Simulation summary

orthorhombic Sn3Pb3Cd2S8 (space group Pmm2)
functional: revM06
remark: doubtful: it includes the strain energy of another functional's geometry
energy of mixing from Pb5Sn3S8 and Cd5Sn3S8 in the Pmm2 structure: 11.31 meV/atom